Relaxed structures from a DFT study of a free-standing (211) film of 5 cation layers cut from antipolar orthorhombic (Pbca) ZrO2; indexed on a 10.1 × 5.3 × 5.1 Å cell, with 8 H2O taken up on each face per 91 Å² cell

They can include metastable forms, forms that only their symmetry keeps from distorting, and reference structures, such as a clean host or a free molecule. Many lattices were held, and may come from another functional. Learned potentials proposed many of the starting structures, and made any amorphous part.

A film (32 H, 96 O and 40 Zr atoms), relaxed in r2SCAN+rVV10:
168
Lattice="7.3182 0 0 0.2508 12.4445 0 0 0 34.7" pbc="T T F"
H 3.76 3.313 6.989
O 4.374 3.302 7.726
H 4.65 4.255 7.903
H 1.114 10.437 8.189
H 5.623 6.203 8.564
O 0.893 11.264 8.631
H 4.803 11.42 8.568
H 7.228 11.231 8.731
O 5.02 5.497 8.813
H 1.04 7.208 8.92
H 1.396 1.161 9.049
H 5.912 2.984 9.027
O 1.311 4.441 9.105
H 0.335 4.455 9.121
O 0.716 8.095 9.124
O 5.395 10.89 9.112
H 1.483 3.455 9.152
H 1.53 8.642 9.335
H 3.709 3.472 9.36
H 3.686 6.199 9.358
H 5.302 9.15 9.418
H 3.295 10.015 9.561
O 1.514 1.881 9.678
O 6.264 3.277 9.876
O 5.209 8.334 9.957
O 2.586 9.587 10.068
O 3.163 6.425 10.18
O 3.616 3.62 10.33
O 6.936 0.121 10.551
O 7.103 5.948 10.629
O 3.428 12.226 10.563
Zr 5.175 5.058 10.975
O 7.128 10.04 11.005
Zr 1.48 11.356 11.036
Zr 6.951 8.011 11.209
Zr 5.429 11.536 11.153
Zr 3.017 1.761 11.277
Zr 1.668 5.218 11.271
Zr 7.052 2.008 11.374
Zr 3.598 8.184 11.443
O 5.002 1.183 11.724
O 1.319 3.295 11.756
O 1.652 7.49 11.849
O 5.266 7.001 12.064
O 4.362 9.999 12.127
O 1.432 0.74 12.168
O 5.94 3.797 12.308
O 3.388 5.095 12.477
O 1.683 10.521 12.877
O 0.655 5.554 13.225
O 6.236 11.718 13.182
O 3.381 2.275 13.326
O 7.056 8.416 13.277
O 7.01 1.889 13.58
O 3.472 8.072 13.558
O 3.562 12.266 13.947
Zr 5.052 1.041 14.004
Zr 1.513 7.286 14.042
Zr 6.95 4.015 14.123
Zr 3.425 10.247 14.104
Zr 1.636 1.203 14.251
Zr 3.544 4.192 14.304
Zr 5.424 7.405 14.263
Zr 7.313 10.386 14.291
O 5.271 5.405 14.48
O 1.548 3.299 14.748
O 5.397 9.583 14.809
O 5.193 2.941 15.013
O 1.757 9.223 15.047
O 0.851 12.13 15.135
O 2.549 5.941 15.173
O 7.165 7.149 15.447
O 5.22 0.239 15.882
O 2.512 1.425 16.16
O 4.445 7.667 16.17
O 3.55 10.609 16.227
O 7.193 4.425 16.279
O 7.222 10.229 16.479
O 3.508 4.067 16.554
O 7.123 1.955 16.867
Zr 1.533 3.211 16.962
Zr 5.291 9.444 16.975
Zr 5.441 3.344 17.143
Zr 3.404 6.162 17.111
Zr 7.2 12.371 17.091
Zr 1.891 9.588 17.174
Zr 3.556 0.079 17.288
Zr 7.321 6.304 17.306
O 1.73 7.557 17.387
O 5.335 5.448 17.69
O 1.87 11.735 17.787
O 1.668 5.091 17.992
O 5.541 11.355 18.042
O 4.399 1.854 18.097
O 6.325 8.086 18.114
O 3.627 9.271 18.372
O 1.683 2.382 18.828
O 6.305 3.581 19.071
O 0.923 9.823 19.12
O 7.078 0.297 19.213
O 3.664 6.563 19.257
O 7.315 6.22 19.52
O 3.694 12.383 19.458
O 3.571 4.108 19.853
Zr 5.33 5.335 19.937
Zr 3.403 2.08 20.027
Zr 7.199 8.32 20.015
Zr 1.765 11.589 19.964
Zr 7.333 2.246 20.226
Zr 1.918 5.475 20.162
Zr 3.82 8.46 20.234
Zr 5.671 11.731 20.177
O 5.533 9.697 20.32
O 5.391 1.46 20.722
O 1.827 7.606 20.67
O 5.48 7.242 20.942
O 1.738 1.078 20.981
O 0.837 4.001 21.048
O 2.86 10.222 21.043
O 7.416 11.401 21.375
O 5.472 4.519 21.766
O 2.804 5.728 22.105
O 7.421 8.735 22.14
O 4.701 11.982 22.127
O 3.521 2.429 22.168
O 7.206 2.06 22.414
O 3.803 8.33 22.491
O 0.155 6.248 22.802
Zr 1.778 7.558 22.813
Zr 5.29 1.364 22.869
Zr 5.778 7.738 23.044
Zr 3.629 10.425 23.006
Zr 1.829 1.462 23.118
Zr 7.138 4.222 23.059
Zr 3.715 4.294 23.229
O 2.037 11.866 23.223
Zr 0.246 10.624 23.256
O 1.725 3.525 23.631
O 5.616 9.734 23.658
O 1.884 9.409 23.76
O 5.462 3.203 23.92
O 4.86 6.045 23.957
O 6.553 12.387 24.044
O 3.663 1.191 24.422
H 6.978 0.479 24.584
H 4.87 6.052 24.919
O 2.262 6.935 24.919
O 6.919 7.654 24.91
H 3.863 12.198 25.02
O 0.902 1.201 25.073
H 3.821 1.823 25.132
O 3.927 11.193 25.144
O 7.235 4.964 25.248
H 7.079 5.941 25.244
H 2.593 6.018 25.19
O 3.274 4.593 25.343
H 1.395 7.121 25.331
H 4.872 11.023 25.275
H 2.447 4.104 25.452
H 6.744 8.394 25.502
H 0.656 1.987 25.568
H 1.629 10.438 25.591
O 0.77 10.888 25.607
H 0.989 11.842 25.701
H 6.554 4.574 25.862
H 4.507 4.182 26.337
O 5.347 4.014 26.851
H 5.215 4.42 27.711

A film (32 H, 96 O and 40 Zr atoms), relaxed in r2SCAN+rVV10:
168
Lattice="7.3182 0 0 0.2508 12.4445 0 0 0 35.2" pbc="T T F"
H 3.624 5.128 7.021
O 3.493 5.521 7.888
H 4.331 5.338 8.401
H 2.29 4.937 8.868
H 0.782 10.099 9.034
O 1.001 11.053 9.127
H 7.46 11.502 9.142
H 2.095 1.106 9.224
H 0.865 7.513 9.166
H 6.391 5.396 9.277
H 0.129 2.381 9.401
O 5.564 4.907 9.386
H 6.246 3.481 9.538
H 1.766 3.564 9.48
O 1.61 4.541 9.479
H 4.218 10.921 9.455
H 5.019 7.678 9.6
O 5.164 10.751 9.587
O 0.619 8.3 9.661
H 5.228 9.747 9.712
O 1.922 1.846 9.815
O 6.578 2.565 9.81
H 3.97 3.448 9.813
H 1.862 9.019 10.149
O 5.177 8.31 10.311
O 2.538 9.556 10.69
O 3.978 3.456 10.775
O 3.379 6.298 10.812
O 6.953 0.09 10.972
O 7.116 5.975 11.098
O 3.472 12.208 11.073
Zr 5.127 5.206 11.5
O 7.051 10.079 11.511
Zr 1.523 11.318 11.477
Zr 7.01 8.038 11.617
Zr 3.057 1.76 11.684
Zr 1.704 5.278 11.671
Zr 5.458 11.521 11.726
Zr 7.058 1.941 11.918
O 1.364 3.25 11.924
Zr 3.551 8.135 11.865
O 5.034 1.169 12.239
O 1.633 7.439 12.319
O 1.416 0.763 12.59
O 6.034 3.771 12.625
O 5.319 7.068 12.564
O 4.389 9.961 12.605
O 3.365 4.979 12.966
O 1.673 10.542 13.358
O 0.683 5.497 13.684
O 6.228 11.723 13.689
O 3.357 2.254 13.788
O 7.101 8.419 13.753
O 3.448 8.037 14.01
O 7.011 1.893 14.06
O 3.556 12.245 14.412
Zr 5.018 1.038 14.497
Zr 1.506 7.251 14.506
Zr 6.92 4.023 14.57
Zr 3.421 10.211 14.556
Zr 1.638 1.175 14.717
Zr 5.435 7.415 14.707
Zr 3.505 4.158 14.792
Zr 7.326 10.356 14.766
O 5.266 5.388 14.879
O 1.524 3.276 15.211
O 5.396 9.561 15.271
O 5.174 2.934 15.471
O 1.761 9.202 15.518
O 0.846 12.12 15.612
O 2.534 5.915 15.66
O 7.156 7.116 15.906
O 5.208 0.23 16.363
O 2.512 1.412 16.618
O 4.438 7.645 16.631
O 7.176 4.406 16.74
O 3.548 10.591 16.689
O 7.217 10.207 16.945
O 3.499 4.046 17.042
O 7.11 1.937 17.343
Zr 1.517 3.194 17.429
Zr 5.282 9.421 17.438
Zr 5.433 3.328 17.617
Zr 3.394 6.149 17.583
Zr 1.889 9.569 17.639
Zr 7.192 12.353 17.561
Zr 3.548 0.059 17.761
Zr 7.31 6.285 17.771
O 1.718 7.541 17.858
O 5.328 5.432 18.158
O 1.863 11.715 18.255
O 1.651 5.072 18.461
O 5.532 11.332 18.51
O 4.389 1.833 18.569
O 6.316 8.067 18.581
O 3.621 9.249 18.837
O 1.672 2.363 19.294
O 6.293 3.563 19.54
O 0.916 9.802 19.588
O 7.069 0.275 19.682
O 3.653 6.544 19.729
O 3.684 12.361 19.929
O 7.303 6.202 19.99
O 3.56 4.089 20.321
Zr 5.321 5.318 20.408
Zr 1.755 11.566 20.434
Zr 3.392 2.063 20.494
Zr 7.19 8.301 20.482
Zr 1.906 5.455 20.63
Zr 5.661 11.71 20.644
Zr 7.323 2.227 20.694
Zr 3.811 8.441 20.703
O 5.523 9.677 20.788
O 1.817 7.585 21.14
O 5.381 1.44 21.189
O 1.727 1.058 21.447
O 5.47 7.223 21.411
O 0.826 3.98 21.516
O 2.851 10.199 21.511
O 7.407 11.38 21.842
O 5.462 4.499 22.235
O 3.51 2.408 22.636
O 2.792 5.705 22.576
O 7.411 8.714 22.61
O 4.691 11.959 22.594
O 7.196 2.039 22.881
O 3.793 8.308 22.96
Zr 5.279 1.341 23.335
O 0.144 6.227 23.275
Zr 1.769 7.537 23.282
Zr 7.126 4.2 23.529
Zr 5.769 7.716 23.515
Zr 3.621 10.401 23.475
Zr 1.818 1.439 23.583
Zr 3.702 4.271 23.701
Zr 0.237 10.603 23.723
O 2.028 11.843 23.689
O 1.713 3.502 24.102
O 5.607 9.712 24.127
O 1.875 9.387 24.228
O 5.45 3.179 24.387
O 4.847 6.022 24.427
O 6.542 12.365 24.51
O 3.653 1.166 24.888
H 6.967 0.457 25.051
H 4.854 6.032 25.389
O 2.247 6.911 25.389
O 6.904 7.63 25.384
O 0.892 1.177 25.54
H 3.852 12.175 25.487
H 3.812 1.799 25.599
O 3.915 11.171 25.613
O 7.219 4.937 25.72
H 7.06 5.914 25.719
H 2.579 5.995 25.662
H 4.861 11 25.745
O 3.265 4.568 25.815
H 1.377 7.094 25.797
H 2.437 4.079 25.924
H 0.645 1.964 26.034
H 6.731 8.371 25.975
H 1.618 10.417 26.058
O 0.759 10.867 26.073
H 0.978 11.821 26.167
H 6.54 4.54 26.331
H 4.501 4.136 26.799
O 5.339 3.953 27.311
H 5.208 4.344 28.179

A film (32 H, 96 O and 40 Zr atoms), relaxed in r2SCAN+rVV10:
168
Lattice="7.3182 0 0 0.2508 12.4445 0 0 0 34.1" pbc="T T F"
H 4.191 3.093 6.985
O 4.354 2.471 7.699
H 3.47 2.128 7.993
H 1.098 10.405 8.048
H 5.664 6.26 8.374
H 4.815 11.419 8.391
O 5.015 5.555 8.501
O 0.906 11.252 8.466
H 7.239 11.26 8.555
H 1.719 1.082 8.68
H 1.005 7.199 8.705
H 1.708 3.539 8.829
H 4.179 6.033 8.785
H 5.862 2.936 8.919
O 1.328 4.453 8.895
O 0.712 8.09 8.938
O 5.396 10.887 8.944
H 0.37 4.224 9.014
O 2.159 1.851 9.059
H 3.923 3.443 9.224
H 1.539 8.618 9.151
H 5.315 9.135 9.241
H 3.292 9.996 9.411
O 6.363 3.297 9.667
O 5.222 8.304 9.757
O 2.58 9.554 9.903
O 3.316 6.315 10.133
O 3.732 3.609 10.167
O 6.946 0.179 10.346
O 7.083 5.948 10.424
O 3.416 12.16 10.447
Zr 5.172 5.09 10.835
O 7.114 10.047 10.829
Zr 1.462 11.356 10.856
Zr 3.02 1.747 11.048
Zr 1.718 5.243 11.044
Zr 6.948 8.008 11.04
Zr 5.421 11.514 10.987
Zr 3.585 8.106 11.232
Zr 6.989 2.022 11.278
O 1.332 3.246 11.384
O 4.979 1.178 11.551
O 1.625 7.481 11.65
O 1.407 0.778 11.945
O 5.29 6.991 11.925
O 4.388 9.963 11.956
O 5.91 3.804 12.169
O 3.355 5.042 12.348
O 1.67 10.541 12.705
O 0.654 5.522 13.03
O 6.238 11.731 13.006
O 7.062 8.416 13.108
O 3.362 2.264 13.158
O 6.998 1.908 13.424
O 3.451 8.042 13.365
Zr 5.02 1.032 13.847
O 3.547 12.253 13.769
Zr 1.503 7.258 13.859
Zr 3.418 10.222 13.904
Zr 6.923 4.043 13.986
Zr 1.632 1.197 14.067
Zr 5.414 7.408 14.094
Zr 7.309 10.381 14.117
Zr 3.521 4.164 14.155
O 5.247 5.405 14.337
O 1.526 3.293 14.58
O 5.39 9.572 14.635
O 5.173 2.927 14.863
O 1.752 9.209 14.864
O 2.518 5.929 15.02
O 0.839 12.134 14.961
O 7.157 7.126 15.265
O 5.206 0.226 15.709
O 2.5 1.419 15.979
O 4.427 7.664 16.002
O 3.54 10.598 16.045
O 7.17 4.414 16.125
O 7.216 10.223 16.301
O 3.491 4.058 16.405
O 7.104 1.949 16.71
Zr 1.519 3.201 16.796
Zr 5.279 9.44 16.805
Zr 3.39 6.158 16.947
Zr 7.196 12.367 16.918
Zr 5.424 3.343 16.989
Zr 1.884 9.58 16.992
Zr 3.539 0.065 17.112
Zr 7.3 6.304 17.137
O 1.711 7.555 17.227
O 5.322 5.442 17.543
O 1.86 11.724 17.61
O 1.643 5.087 17.818
O 4.385 1.838 17.923
O 6.322 8.087 17.93
O 5.535 11.349 17.863
O 3.612 9.277 18.211
O 1.668 2.358 18.652
O 6.282 3.566 18.928
O 7.076 0.286 19.046
O 0.915 9.823 18.954
O 3.639 6.568 19.078
O 7.284 6.211 19.345
O 3.685 12.369 19.282
O 3.561 4.1 19.614
Zr 3.409 2.098 19.835
Zr 5.287 5.317 19.789
Zr 7.198 8.308 19.841
Zr 1.771 11.564 19.799
Zr 1.883 5.493 19.971
Zr 5.66 11.707 19.989
Zr 7.319 2.224 20.056
Zr 3.78 8.469 20.085
O 5.521 9.689 20.143
O 5.361 1.436 20.537
O 1.822 7.62 20.512
O 1.776 1.091 20.82
O 5.45 7.236 20.764
O 0.858 3.956 20.872
O 2.846 10.235 20.912
O 7.4 11.433 21.215
O 5.443 4.417 21.619
O 2.893 5.714 21.785
O 7.4 8.771 21.923
O 3.565 2.509 22.03
O 4.72 11.957 21.966
O 7.179 2.019 22.248
O 0.193 6.216 22.336
O 3.829 8.326 22.37
Zr 5.233 1.327 22.653
Zr 1.778 7.503 22.718
Zr 7.162 4.294 22.823
Zr 5.815 7.748 22.814
Zr 1.88 1.5 22.886
Zr 3.654 10.418 22.94
Zr 3.656 4.453 23.121
Zr 0.284 10.6 23.057
O 1.953 11.916 23.091
O 1.729 3.564 23.467
O 1.894 9.39 23.543
O 5.655 9.729 23.529
O 5.213 5.894 23.766
O 5.664 3.089 23.913
O 6.495 12.369 24.027
O 3.622 1.176 24.138
O 2.563 6.233 24.216
O 7.317 7.63 24.412
H 5.785 11.94 24.532
H 3.529 0.359 24.677
H 5.145 3.313 24.738
H 5.117 6.045 24.735
H 7.3 0.872 24.761
H 7.343 6.057 24.942
O 0.796 1.417 24.973
O 0.2 5.072 24.989
H 1.177 5.063 24.971
H 7.434 8.352 25.04
O 3.69 11.065 24.981
H 2.914 6.53 25.065
H 0.474 2.304 25.178
O 3.811 4.018 25.285
H 1.851 10.724 25.364
H 3.204 3.315 25.536
H 4.282 10.536 25.526
O 0.868 10.693 25.464
H 0.649 11.524 25.901
H 4.167 5.267 26.189
O 4.434 6.223 26.363
H 5.031 6.224 27.115
